Q: What does HSE06+D3 give for InAl3S4 (P63mc) (+3% biaxial strain in the (0001) plane)?
A: The computed band gap is 2.05 eV.

Task: estimate the BEEF-vdW result for InPbPt₁₀ (No. 47).
Answer: volume per atom 17.0 Å^3/atom